DFT results

Q: What does PBEsol give for the (010) surface of Hg2Zn3S4Se [Cm] (7.9 Å film)?
A: The surface energy is 0.35 J m-2.

Task: estimate the r²SCAN result for a neutral H interstitial in Na2CaSnBr6 [R3] (30-atom cell).
Answer: calculated widest gap in the density of states around EF 2.586 eV and calculated highest occupied to lowest unoccupied eigenvalue gap 0.885 eV

Q: What does PET-MAD-S 1.6 (machine-learned potential) give for ordered Cd0.6Zn0.1Hg0.3Se0.2Te0.8 [Pm, No. 6]?
A: The volume is 33.3 Å³ per atom.

Q: What does vdW-DF give for BaCaTiSe4 [P21/m] (remark: doubtful: it includes the strain energy of another functional's geometry)?
A: The formation enthalpy is -1.79 eV atom⁻¹.

Q: What does SG4 give for the (100) surface of Ca2Zr3O8 [C2/m] (10.5 Å film)?
A: The VBM depth below vacuum is 4.20 eV.

Task: estimate the N12 result for AlLaO [P4/nmm, No. 129].
Answer: density of states within about 0.4 eV of the Fermi energy 0.469 states/eV per atom

Task: estimate the HSE12 result for MnSr2O3F [P4/nmm, No. 129] (remark: not the ground state).
Answer: density of states within about 0.4 eV of the Fermi energy 0.000 states/eV per atom and largest single-site spin moment (m_max) 3.427 μB

Task: estimate the r2SCAN+rVV10 result for the (100) facet of BiMnS2Br [C2/m, No. 12] (6.2 Å slab) (remark: not the ground state).
Answer: largest single-site spin moment (m_max) 4.501 μB

Q: What does HSE12 give for In substituting for Ge (site 2 of 8) in Co3Ni5Ge8 [Pm] (1 in 16)?
A: The density of states within about 0.4 eV of the Fermi energy is 0.168 states/eV per atom.

Task: estimate the r²SCAN result for UK2Br6 [Fm-3m, No. 225].
Answer: largest single-site spin moment (m_max) 2.133 μB

Q: What does evGW0@r2SCAN give for Sn2PtSe2S4 [Cm]?
A: The calculated energy band gap is 1.81 eV.

Q: What does r2SCAN-L give for GaEr3O [Pm-3m, No. 221]?
A: The calculated energy band gap is 0.00 eV.